Calculated properties

## Cs4Na4Tl4Bi3Sb in R3m
r²SCAN results
remark: doubtful: the result may have an error that comes from the set-up or the analysis
me*: 0.33 m0

## CdInPSe in R3m
r²SCAN results
me*: 0.08 m0

## InAlGaP2As in C2
LDA results
me*: 0.08 m0

## Fr2MoOCl5 in I4mm
PBEsol results
me*: 1.82 m0

## MgCd3Zn2S6 in P31m
r²SCAN results
me*: 0.20 m0

## Cd2Hg2ZnS5 in I-4m2
r²SCAN+SOC results
me*: 0.11 m0

## ThSe2Cl2 in C2/m, sheet, 3 ML
rVV10 results
me*: 1.27 m0

## ReTe2 in P-1, sheet, 2 ML
rVV10 results
me*: 0.87 m0

## ordered Zr0.5Ti0.5S2 in P2/m, sheet, thickness 1 layer
r²SCAN+D3(BJ) results
remark: doubtful
me*: 0.50 m0

## Ba6HfZr3O14 in Amm2
r²SCAN results
me*: 0.55 m0

## CuTa2O6 in Imm2
r²SCAN results
remark: doubtful
me*: 2.28 m0

## LuTeH in P-6m2
r²SCAN+D3(BJ)-ATM+SOC results
remark: doubtful
me*: 0.29 m0

## Ca2Zn2SO3 in Pmm2
r²SCAN+rVV10 results
me*: 0.32 m0

## Sc2Ag2SnS6 in C2/m
PBEsol results
me*: 0.52 m0

## K2HfH6 in P-62m
PBEsol results
me*: 1.29 m0

## TiP2S6 in R3
HSE06+D3 results
me*: 1.51 m0